DFT results

formula & space group & case & method & remark & result \\
\hline
W4N3 & I4/mmm & - & SevenNet-0 (machine-learned potential) & - & energy of formation -0.12 eV per atom \\
IrNiSi₂ & Pm & - & MACE-MPA-0 (machine-learned potential) & without LO-TO splitting & top optical phonon 415 cm⁻¹ \\
ordered Ge₂.₅Sn₀.₅N₄ & Pm & - & PBE & - & calculated smallest direct gap 1.295 eV \\
KAg₂SbS₄ & I4̄2m & - & vdW-DF-C09 & doubtful: it relaxed to a cell whose proportions differ from the given one's by over 8%; without LO-TO splitting & top optical phonon 353 cm⁻¹ \\
ordered AlSb₀.₂₅As₀.₇₅ & P4̄3m & (001) biaxial strain, ε∥ = +1.5%, ε⊥ = 0 & PBEsol & - & lowest optical phonon at the zone centre (negative if imaginary) 81.66 cm⁻¹ \\
BiSb₅Te₉ & Cm & biaxially strained by +2.4% in the (001) plane & PBE+D3(BJ) & - & lattice constant a 22.84 Å; lattice constant b 4.393 Å; lattice constant c 10.97 Å; density 6.692 g/cm³; mean distance to the nearest neighbour 3.057 Å; shortest distance from Te to its first shell of neighbours 3.013 Å \\
Fe₃Co₅ & Pm & - & WC & - & density of states within about 0.2 eV of the Fermi level 0.768 states/eV per atom; spin polarisation near the Fermi level -46.32 %; largest spin moment on one atom 2.623 μB \\
Ba4PbTi5O15 & P4/mmm & -1.5% uniaxial strain along [110], other dimensions held & MACE-MPA-0 (machine-learned potential) & - & energy relative to the unstrained cell 2.972 meV/atom; uniaxial stress, positive in tension -4.972 GPa \\
MgCdZnS₃ & P3m1 & - & PET-OMAD-S (machine-learned potential) & - & volume 22.1 Å³ per atom \\
InAl2P2As & I-4m2 & - & PET-OMat-S (machine-learned potential) & - & bulk modulus 70 GPa \\
Al₄TeSe₂S & P3m1 & - & PET-MAD-S 1.6+D3(BJ) (machine-learned potential) & - & energy of formation -0.74 eV per atom \\
Mg₂Zn₄SSe₅ & P3m1 & - & PBE & - & static permittivity 9.4 \\